First-principles data

compound	space group	theory	result
SrGeTe3	P2_1/c, No. 14	r2SCAN+rVV10	absolute value of eQV_zz/h at the germanium nucleus 30.5 MHz; max. NQR freq. (Ge) 4.96 MHz
Cs2RbCdF6	Fm-3m, No. 225	r2SCAN meta-GGA	real part of the relative permittivity at 633 nm 3.1; imaginary part of the dielectric function at 633 nm 0.28
CePdSb	P63/mmc	r2SCAN meta-GGA	electric field gradient (EFG) Vzz at palladium nuclei 12.6 ×10²¹ V/m²; EFG asymmetry parameter η at the Pd site 0.00; absolute value of eQV_zz/h at the palladium nucleus 201 MHz; max. NQR freq. (Pd) 60.2 MHz; electric field gradient (EFG) Vzz at antimony nuclei -9.75 ×10²¹ V/m²; EFG asymmetry parameter η at the Sb site 0.00
Ta7Mo	Cmmm, No. 65	r2SCAN meta-GGA	electric field gradient (EFG) Vzz at molybdenum nuclei -0.62 ×10²¹ V/m²; EFG asymmetry parameter η at the Mo site 0.45; absolute value of eQV_zz/h at the molybdenum nucleus 0.331 MHz; max. NQR freq. (Mo) 0.096 MHz